{"compound": "BeCr₂S₄ (1 1 1) surface", "space_group": "Fd-3m", "method": "r2SCAN", "surface energy [J m-2]": 1.04}
{"compound": "(C2H6)(CH4)(HCl)2(PCl2F)", "space_group": "P-1", "method": "HSE06", "calculated band gap [eV]": 5.91}
{"compound": "LiCaBr₃Cl₂", "space_group": "Pnma", "method": "r2SCAN", "theoretical density [g/cc]": 2.99, "formation energy with respect to competing phases [meV/atom]": 50, "crystal binding energy relative to isolated atoms [eV per atom]": 3.09}
{"compound": "Cu₃(BO₃)₂ (copper orthoborate)", "space_group": "P6/m", "method": "r2SCAN+U", "remark": "the magnetic order is undecided", "magnetic moment per atom [μ_B/atom]": 0.09}
{"compound": "Cd₂Zn₃InGa₄As₅S₅", "space_group": "Pmm2", "method": "an optimally tuned hybrid (PBE-based, with a spin-orbit correction)", "calculated energy difference ΔEg between the smallest direct and fundamental band gaps using the optimally tuned (OT) hybrid [eV]": 0.00}
{"compound": "AgZn₂Ga", "space_group": "P-6m2", "method": "r2SCAN+rVV10", "formation energy from the elements [eV per atom]": 0.04}
{"compound": "CoO₂ (cobalt dioxide)", "space_group": "Pnnm", "method": "r2SCAN, with independent particles", "imaginary refractive index k of the film at 365 nm": 1.63, "film n at 365 nm": 2.80}
{"compound": "Y4AuAl12", "space_group": "Im-3m", "method": "Eliashberg theory (on r2SCAN's linear response, with PBEsol's spin-orbit correction)", "γ (r2SCAN, with SOC correction if any) [mJ/(mol K²)]": 14.87, "anisotropic Eliashberg Tc (r2SCAN, with any spin-orbit correction) [K]": 0.0, "electron-phonon coupling constant": 0.27, "superconducting critical temperature Tc from the isotropic Eliashberg equations [K]": 0.0, "λ × mean-squared phonon energy from r2SCAN (SOC correction included, if any) [meV²]": 195, "logarithmic moment ω_log of the Eliashberg spectral function at the r2SCAN level, after any spin-orbit correction [meV]": 21.6}
{"compound": "CuPdO2", "space_group": "Pmmm", "method": "r2SCAN+U", "calculated band gap [eV]": 0.00}
{"compound": "Sc₃PS₂", "space_group": "Immm", "method": "r2SCAN", "theoretical density [g/cc]": 3.52, "formation energy with respect to competing phases [meV/atom]": -5, "crystal binding energy relative to isolated atoms [eV per atom]": 5.59, "Fermi-level density of states [per eV per atom]": 0.42}
{"compound": "BaPbMnReO6", "space_group": "Imm2", "method": "r2SCAN", "formation energy from the elements [eV per atom]": -2.05}
{"compound": "CdSc2S4", "space_group": "Fd-3m", "method": "r2SCAN+rVV10", "shear modulus [GPa]": 26, "tensile modulus [GPa]": 70}